Simulation summary

Crystal & Case & Functional & Remark & Result \\
\hline
amorphous In$_2$O$_3$ & In atom (bonded to 5 O; to 6 O without the defect; 2.62 Å from the defect) at an O vacancy holding one H (charge +1; as H on metal; the missing O was bonded to 4 In; nearest metals In at 2.0 Å, In at 2.4 Å, In at 2.5 Å, In at 2.6 Å and In at 3.4 Å) & HSE06 on r2SCAN geometries & such values missed their lab check, which had only other elements; a learned potential made the glass & ¹¹⁵In nuclear quadrupole coupling constant (C_Q) 174 MHz \\
a-In–Ga–Zn–O with cation ratio In:Ga:Zn = 3:1:1 & In atom (bonded to 5 O; 3.31 Å from the defect) at interstitial H (charge -1; as H on metal; nearest metals In at 1.8 Å, In at 1.9 Å, In at 3.1 Å, In at 3.3 Å and Ga at 3.4 Å) & HSE06 on r2SCAN geometries & such values missed their lab check, which had only other elements; a learned potential made the glass; usually not the lowest form at this charge & ¹¹⁵In nuclear quadrupole coupling constant (C_Q) 243 MHz \\
a-InGaZnO$_4$ (cooling rate 3 K/ps) & In atom (bonded to 5 O; to 6 O without the defect; 2.00 Å from the defect) at an O vacancy (charge +2; the missing O was bonded to 2 In and 1 Ga; nearest metals In at 2.0 Å, Ga at 2.1 Å, Ga at 2.5 Å, In at 2.7 Å and Ga at 3.3 Å) & r2SCAN & such values missed their lab check, which had only other elements; a learned potential made the glass & ¹¹⁵In nuclear quadrupole coupling constant (C_Q) 324 MHz; asymmetry parameter of the nuclear quadrupole interaction 0.48 \\
amorphous In-Ga-Zn oxide (In:Ga:Zn = 10:1:1) & In atom (bonded to 5 O; 3.00 Å from the defect) at an O vacancy holding two H (charge +2; as one H on metal and a hydroxyl; the missing O was bonded to 3 In and 1 Ga; nearest metals Ga at 1.8 Å, In at 2.2 Å, In at 2.5 Å, In at 2.8 Å and In at 3.6 Å) & r2SCAN & such values missed their lab check, which had only other elements; a learned potential made the glass; includes a lasting rearrangement of the glass & ¹¹⁵In nuclear quadrupole coupling constant (C_Q) -242 MHz; asymmetry parameter of the nuclear quadrupole interaction 0.27 \\
amorphous In-Ga-Zn oxide (In:Ga:Zn = 3:2:1) & In atom (bonded to 6 O; 2.81 Å from the defect) at interstitial H (charge +1; as a hydroxyl; nearest metals Ga at 2.5 Å, In at 2.6 Å, Ga at 2.6 Å, In at 2.7 Å and In at 2.8 Å) & r2SCAN & such values missed their lab check, which had only other elements; a learned potential made the glass; the sign means little, as η is near 1 & ¹¹⁵In nuclear quadrupole coupling constant (C_Q) 196 MHz; asymmetry parameter of the nuclear quadrupole interaction 0.94 \\
amorphous indium zinc oxide with an atomic In:Zn ratio of 5:1 & In atom (bonded to 5 O; 2.92 Å from the defect) at an O vacancy holding two H (charge 0; as two H on metals; the missing O was bonded to 3 In; nearest metals In at 1.8 Å, In at 2.2 Å, In at 2.3 Å, In at 3.1 Å and In at 3.3 Å) & HSE06 on r2SCAN geometries & such values missed their lab check, which had only other elements; a learned potential made the glass; includes a lasting rearrangement of the glass & ¹¹⁵In nuclear quadrupole coupling constant (C_Q) -266 MHz \\
amorphous In-Zn oxide (In:Zn = 2:1) & In atom (bonded to 5 O at 2.03 to 2.41 Å), defect-free, quenched sample 5 & LAK on r2SCAN geometries & such values missed their lab check, which had only other elements; a learned potential made the glass & ¹¹⁵In nuclear quadrupole coupling constant (C_Q) -206 MHz \\
a-In–Ga–Zn–O with cation ratio In:Ga:Zn = 4:1:1 & In atom (bonded to 6 O; 3.52 Å from the defect) at an O vacancy with one H 3.2 Å away (charge -1; as H on metal; the missing O was bonded to 2 In, 1 Ga and 1 Zn; the metals nearest to the vacant site are Ga at 1.5 Å, In at 1.9 Å, In at 2.1 Å, Ga at 3.7 Å and In at 3.8 Å) & HSE06 on r2SCAN geometries & such values missed their lab check, which had only other elements; a learned potential made the glass; it may ionize in a larger cell; metals trap two of the electrons, and in HSE06 such forms are almost never as stable as charge +1; includes a lasting rearrangement of the glass & ¹¹⁵In nuclear quadrupole coupling constant (C_Q) 100 MHz \\